Calculated properties

the gas-phase addition MoO2Br2 + Si2H6 → MoO(SiH3O)(SiH3)Br2
functional: transition-state theory with Eckart tunneling on CCSD(T)//ωB97X-D3(BJ)
remark: not checked against measurements; may be far slower at low pressure; its basis overbinds saddles with such heavy atoms, so the barrier is probably too low
log10 of the bimolecular rate constant in cm³/(molecule·s) at 100 °C (high-pressure limit): -35.3
log10 of the bimolecular rate constant in cm³/(molecule·s) at 200 °C (high-pressure limit): -31.0
log10 of the bimolecular rate constant in cm³/(molecule·s) at 300 °C (high-pressure limit): -28.2
log10 of the bimolecular rate constant in cm³/(molecule·s) at 400 °C (high-pressure limit): -26.2

ligand-exchange pathway from B(CH₃)₃ + AlCl₃ to BCl(CH₃)₂ + Al(CH₃)Cl₂ in the gas phase
functional: transition-state theory with Eckart tunneling on ωB97M-V//ωB97X-D3(BJ)
remark: not checked against measurements
log10 of the bimolecular rate constant in cm³/(molecule·s) at 100 °C (high-pressure limit): -18.4
log10 of the bimolecular rate constant in cm³/(molecule·s) at 200 °C (high-pressure limit): -17.6
log10 of the bimolecular rate constant in cm³/(molecule·s) at 300 °C (high-pressure limit): -17.0
log10 of the bimolecular rate constant in cm³/(molecule·s) at 400 °C (high-pressure limit): -16.5